Simulation summary

P42/nmc tetragonal ZrO2, Sb on 12.5% of cation sites, compensating O vacancies on 3.12% of O sites, stress-free, one quasi-random Zr28Sb4O62 cell
functional: r²SCAN+rVV10
remark: not checked against measurements; the tetragonal cell is distorted, and is tetragonal only on average
shortest edge length of the pseudo-cubic unit cell: 5.095 angstrom
intermediate axis length of the pseudocubic unit cell: 5.131 angstrom
long-axis lattice parameter of the pseudocubic cell: 5.249 angstrom

monoclinic P21/c Hf0.5Zr0.5O2 doped with 6.25% Ce on the cation sites, clamped to the polar phase's (111) plane at -1% biaxial strain, in its own lowest orientation, one quasi-random Hf15Zr15Ce2O64 cell
functional: r²SCAN+rVV10
remark: not checked against measurements; the monoclinic phase is strongly distorted
shortest edge length of the pseudo-cubic unit cell: 5.076 angstrom
intermediate axis length of the pseudocubic unit cell: 5.186 angstrom
long-axis lattice parameter of the pseudocubic cell: 5.380 angstrom

tin-doped tetragonal-phase ZrO2 (P42/nmc), doping level 3.12% of cation sites, stress-free, one quasi-random Zr31SnO64 cell
functional: LDA
remark: not checked against measurements
shortest edge length of the pseudo-cubic unit cell: 5.033 angstrom
intermediate axis length of the pseudocubic unit cell: 5.033 angstrom
long-axis lattice parameter of the pseudocubic cell: 5.115 angstrom

monoclinic P21/c HfO2 with 6.25% cation-site Eu doping and 1.56% of O sites vacant for charge compensation, stress-free, one quasi-random Hf30Eu2O63 cell
functional: PBEsol
remark: not checked against measurements
shortest edge length of the pseudo-cubic unit cell: 5.140 angstrom
intermediate axis length of the pseudocubic unit cell: 5.189 angstrom
long-axis lattice parameter of the pseudocubic cell: 5.305 angstrom

Ba-doped polar orthorhombic ZrO2 (Pca2₁) with Ba on 3.12% of cation sites and charge-compensating vacancies on 1.56% of O sites, clamped to the polar phase's (001) plane at 0% biaxial strain, in its own lowest orientation, one quasi-random Zr31BaO63 cell
functional: LDA
remark: not checked against measurements
shortest edge length of the pseudo-cubic unit cell: 5.017 angstrom
intermediate axis length of the pseudocubic unit cell: 5.056 angstrom
long-axis lattice parameter of the pseudocubic cell: 5.232 angstrom

antipolar orthorhombic (Pbca) ZrO2 doped with 18.8 cat.% Yb, charge-compensated by oxygen vacancies on 4.69% of the O sites, stress-free, one quasi-random Zr26Yb6O61 cell
functional: r²SCAN+rVV10
remark: not checked against measurements; a more distorted form of the stress-free antipolar phase is lower
shortest edge length of the pseudo-cubic unit cell: 5.120 angstrom
intermediate axis length of the pseudocubic unit cell: 5.126 angstrom
long-axis lattice parameter of the pseudocubic cell: 5.232 angstrom

Sn-doped Pbcn HfO2 (6.25 cat.% Sn), stress-free, one quasi-random Hf30Sn2O64 cell
functional: LDA
remark: not checked against measurements
shortest edge length of the pseudo-cubic unit cell: 4.878 angstrom
intermediate axis length of the pseudocubic unit cell: 5.148 angstrom
long-axis lattice parameter of the pseudocubic cell: 5.644 angstrom

monoclinic polymorph of HfO2 (space group P21/c), clamped to the polar phase's (001) plane at +2% biaxial strain, in its own lowest orientation
functional: PBEsol
remark: not checked against measurements
shortest edge length of the pseudo-cubic unit cell: 5.115 angstrom
intermediate axis length of the pseudocubic unit cell: 5.118 angstrom
long-axis lattice parameter of the pseudocubic cell: 5.333 angstrom

P42/nmc tetragonal HfO2, Ba on 3.12% of cation sites, compensating O vacancies on 1.56% of O sites, clamped to the polar phase's (111) plane at +1% biaxial strain, in its own lowest orientation, one quasi-random Hf31BaO63 cell
functional: PBEsol
remark: not checked against measurements; the tetragonal cell is distorted, and is tetragonal only on average
shortest edge length of the pseudo-cubic unit cell: 5.106 angstrom
intermediate axis length of the pseudocubic unit cell: 5.111 angstrom
long-axis lattice parameter of the pseudocubic cell: 5.132 angstrom

monoclinic P21/c ZrO2 with 12.5% cation-site Gd doping and 3.12% of O sites vacant for charge compensation, clamped to the polar phase's (001) plane at 0% biaxial strain, in its own lowest orientation, one quasi-random Zr28Gd4O62 cell
functional: PBEsol
remark: not checked against measurements
shortest edge length of the pseudo-cubic unit cell: 5.099 angstrom
intermediate axis length of the pseudocubic unit cell: 5.279 angstrom
long-axis lattice parameter of the pseudocubic cell: 5.327 angstrom

P42/nmc tetragonal Hf0.5Zr0.5O2, Sr on 3.12% of cation sites, compensating O vacancies on 1.56% of O sites, stress-free, one quasi-random Zr16Hf15SrO63 cell
functional: HSE06
remark: not checked against measurements; the tetragonal cell is distorted, and is tetragonal only on average
shortest edge length of the pseudo-cubic unit cell: 5.101 angstrom
intermediate axis length of the pseudocubic unit cell: 5.101 angstrom
long-axis lattice parameter of the pseudocubic cell: 5.202 angstrom

antipolar orthorhombic (Pbca) Hf0.5Zr0.5O2 with Gd on 12.5% of the cation sites and Ta on 12.5% of the cation sites, stress-free, one quasi-random Hf12Zr12Gd4Ta4O64 cell
functional: r2SCAN
remark: not checked against measurements
shortest edge length of the pseudo-cubic unit cell: 5.056 angstrom
intermediate axis length of the pseudocubic unit cell: 5.113 angstrom
long-axis lattice parameter of the pseudocubic cell: 5.266 angstrom

P42/nmc tetragonal ZrO2, Ca on 3.12% of cation sites, compensating O vacancies on 1.56% of O sites, clamped to the polar phase's (111) plane at +1% biaxial strain, in its own lowest orientation, one quasi-random Zr31CaO63 cell
functional: PBEsol
remark: not checked against measurements
shortest edge length of the pseudo-cubic unit cell: 5.099 angstrom
intermediate axis length of the pseudocubic unit cell: 5.100 angstrom
long-axis lattice parameter of the pseudocubic cell: 5.200 angstrom

baddeleyite-type (P21/c) HfO2 with 3.12% of O sites left empty and no charge compensation of the vacancies, clamped to the polar phase's (111) plane at -2% biaxial strain, in its own lowest orientation, Hf32O62 cell
functional: r²SCAN+rVV10
remark: not checked against measurements; the monoclinic phase is strongly distorted
shortest edge length of the pseudo-cubic unit cell: 5.017 angstrom
intermediate axis length of the pseudocubic unit cell: 5.137 angstrom
long-axis lattice parameter of the pseudocubic cell: 5.320 angstrom

monoclinic P21/c ZrO2 with 9.38% cation-site Cd doping and 4.69% of O sites vacant for charge compensation, stress-free, one quasi-random Zr29Cd3O61 cell
functional: r2SCAN
remark: not checked against measurements
shortest edge length of the pseudo-cubic unit cell: 5.182 angstrom
intermediate axis length of the pseudocubic unit cell: 5.197 angstrom
long-axis lattice parameter of the pseudocubic cell: 5.341 angstrom

Dy-doped orthorhombic Pbcn HfO2 with 6.25% of cation sites doped and charge-compensating O vacancies on 1.56% of O sites, stress-free, one quasi-random Hf30Dy2O63 cell
functional: r²SCAN+rVV10
remark: not checked against measurements
shortest edge length of the pseudo-cubic unit cell: 4.964 angstrom
intermediate axis length of the pseudocubic unit cell: 5.197 angstrom
long-axis lattice parameter of the pseudocubic cell: 5.639 angstrom

antipolar orthorhombic (Pbca) HfO2 doped with 18.8 cat.% Fe, charge-compensated by oxygen vacancies on 4.69% of the O sites, stress-free, one quasi-random Hf26Fe6O61 cell
functional: LDA
remark: not checked against measurements
shortest edge length of the pseudo-cubic unit cell: 4.929 angstrom
intermediate axis length of the pseudocubic unit cell: 4.989 angstrom
long-axis lattice parameter of the pseudocubic cell: 5.140 angstrom

cerium-doped tetragonal-phase ZrO2 (P42/nmc), doping level 18.8% of cation sites, stress-free, one quasi-random Zr26Ce6O64 cell
functional: HSE06
remark: not checked against measurements
shortest edge length of the pseudo-cubic unit cell: 5.140 angstrom
intermediate axis length of the pseudocubic unit cell: 5.141 angstrom
long-axis lattice parameter of the pseudocubic cell: 5.250 angstrom

Sc-doped polar orthorhombic Hf0.5Zr0.5O2 (Pca2₁) with Sc on 6.25% of cation sites and charge-compensating vacancies on 1.56% of O sites, clamped to the polar phase's (111) plane at +2% biaxial strain, in its own lowest orientation, one quasi-random Hf15Zr15Sc2O63 cell
functional: r2SCAN
remark: not checked against measurements
shortest edge length of the pseudo-cubic unit cell: 5.088 angstrom
intermediate axis length of the pseudocubic unit cell: 5.125 angstrom
long-axis lattice parameter of the pseudocubic cell: 5.301 angstrom

monoclinic ZrO2, space group P21/c, with La on 6.25% and Ta on 6.25% of cation sites, clamped to the polar phase's (001) plane at +2% biaxial strain, in its own lowest orientation, one quasi-random Zr28La2Ta2O64 cell
functional: LDA
remark: not checked against measurements
shortest edge length of the pseudo-cubic unit cell: 5.136 angstrom
intermediate axis length of the pseudocubic unit cell: 5.153 angstrom
long-axis lattice parameter of the pseudocubic cell: 5.335 angstrom

P42/nmc tetragonal HfO2, Sr on 6.25% of cation sites, compensating O vacancies on 3.12% of O sites, clamped to the polar phase's (111) plane at -2% biaxial strain, in its own lowest orientation, one quasi-random Hf30Sr2O62 cell
functional: LDA
remark: not checked against measurements; the tetragonal cell is distorted, and is tetragonal only on average
shortest edge length of the pseudo-cubic unit cell: 5.029 angstrom
intermediate axis length of the pseudocubic unit cell: 5.037 angstrom
long-axis lattice parameter of the pseudocubic cell: 5.116 angstrom

monoclinic (P21/c) ZrO2 with La on 6.25% and Ti on 3.12% of cation sites and compensating vacancies on 1.56% of O sites, stress-free, one quasi-random Zr29La2TiO63 cell
functional: LDA
remark: not checked against measurements
shortest edge length of the pseudo-cubic unit cell: 5.132 angstrom
intermediate axis length of the pseudocubic unit cell: 5.198 angstrom
long-axis lattice parameter of the pseudocubic cell: 5.248 angstrom

monoclinic P21/c HfO2 doped with 6.25% Ce on the cation sites, clamped to the polar phase's (111) plane at +2% biaxial strain, in its own lowest orientation, one quasi-random Hf30Ce2O64 cell
functional: r2SCAN
remark: not checked against measurements
shortest edge length of the pseudo-cubic unit cell: 4.979 angstrom
intermediate axis length of the pseudocubic unit cell: 5.139 angstrom
long-axis lattice parameter of the pseudocubic cell: 5.334 angstrom

P42/nmc tetragonal ZrO2, Y on 6.25% of cation sites, compensating O vacancies on 1.56% of O sites, clamped to the polar phase's (111) plane at 0% biaxial strain, in its own lowest orientation, one quasi-random Zr30Y2O63 cell
functional: LDA
remark: not checked against measurements
shortest edge length of the pseudo-cubic unit cell: 5.044 angstrom
intermediate axis length of the pseudocubic unit cell: 5.057 angstrom
long-axis lattice parameter of the pseudocubic cell: 5.124 angstrom